{"formula": "ordered W0.4Mo0.6Se2", "sg": "No. 8", "case": "nanosheet, 1 monolayer", "xc": "DFT (LDA)", "ionization energy [eV]": 5.51}
{"formula": "AlGa2B2As5", "sg": "No. 8", "case": "(010) surface plane, 7.4 Å thick layer", "xc": "DFT-PBEsol", "ionization energy [eV]": 5.19}
{"formula": "LuFrS2", "sg": "No. 166", "case": "(11-20) surface plane, 7.9 Å thick layer", "xc": "DFT-PBEsol", "ionization energy [eV]": 4.19}
{"formula": "TiZr2GeO8", "sg": "No. 65", "case": "(100) surface plane, 9.9 Å thick layer", "xc": "r2SCAN+D3(BJ)", "ionization energy [eV]": 7.87}
{"formula": "strontium selenite", "sg": "No. 62", "case": "(100) surface plane, 18.7 Å thick layer", "xc": "DFT (r2SCAN)", "ionization energy [eV]": 5.78}
{"formula": "HfLa2CaO6", "sg": "No. 14", "case": "(010) surface plane, 6.0 Å thick layer", "xc": "DFT-PBEsol", "ionization energy [eV]": 5.09}
{"formula": "Zr2HfS6", "sg": "No. 148", "case": "nanosheet, number of layers: 2", "xc": "HSE06+D3", "ionization energy [eV]": 7.05}
{"formula": "In2Te3", "sg": "P1", "case": "sheet, 1 layer", "xc": "OFR2", "ionization energy [eV]": 5.13}
{"formula": "Na4CdAs2", "sg": "R-3m", "case": "(11-20) surface, 7.7 Å film", "xc": "HISS", "ionization energy [eV]": 4.05}
{"formula": "AlIn2P3", "sg": "No. 36", "case": "(110) surface plane, 11.9 Å thick layer", "xc": "mBEEF", "ionization energy [eV]": 5.86}
{"formula": "W2RuSe4", "sg": "P-1", "case": "(001) surface, 13.4 Å film", "xc": "hybrid DFT (HSE06)", "ionization energy [eV]": 5.47}
{"formula": "K2MoO2S2", "sg": "C2/c", "case": "(001) surface, 4.1 Å film", "xc": "r2SCAN+rVV10", "ionization energy [eV]": 5.96}
{"formula": "InSb3STe5", "sg": "No. 8", "case": "nanosheet, number of layers: 3", "xc": "vdW-DF3-opt2", "remark": "doubtful", "ionization energy [eV]": 5.30}
{"formula": "Ca2SrN2", "sg": "No. 164", "case": "(11-20) surface plane, 11.8 Å thick layer", "xc": "mBEEF", "ionization energy [eV]": 2.93}
{"formula": "cubic BaF2", "sg": "Fm-3m", "case": "(110) surface, 10.9 Å film", "xc": "DFT (LDA)", "ionization energy [eV]": 6.68}
{"formula": "In3Al2P3As2", "sg": "Imm2", "case": "(100) surface, 8.2 Å film", "xc": "hybrid DFT (HSE06)", "ionization energy [eV]": 5.56}
{"formula": "SnTiS3Se", "sg": "No. 44", "case": "(110) surface plane, 15.1 Å thick layer", "xc": "r2SCAN+SOC", "ionization energy [eV]": 6.21}
{"formula": "Be2MgSe3", "sg": "No. 9", "case": "(010) surface plane, 11.5 Å thick layer", "xc": "DFT (LDA)", "ionization energy [eV]": 6.04}
{"formula": "CdPb5S6", "sg": "No. 12", "case": "(010) surface plane, 12.3 Å thick layer", "xc": "hybrid DFT (HSE06)", "ionization energy [eV]": 4.90}
{"formula": "europium dihydride", "sg": "No. 62", "case": "(010) surface plane, 7.3 Å thick layer", "xc": "DFT-PBEsol", "ionization energy [eV]": 1.98}
{"formula": "Cs2TeCl4Br2", "sg": "No. 139", "case": "(100) surface plane, 11.3 Å thick layer", "xc": "DFT (LDA)", "ionization energy [eV]": 6.49}
{"formula": "In2Ga3P4As", "sg": "Cm", "case": "(010) surface, 6.0 Å film", "xc": "DFT (r2SCAN)", "ionization energy [eV]": 5.43}
{"formula": "barium hexafluoroplumbate(IV)", "sg": "No. 148", "case": "(11-20) surface plane, 7.4 Å thick layer", "xc": "sX-LDA", "ionization energy [eV]": 11.52}
{"formula": "platinum(IV) selenide", "sg": "No. 166", "case": "nanosheet, number of layers: 2", "xc": "HSE06+D3", "ionization energy [eV]": 5.71}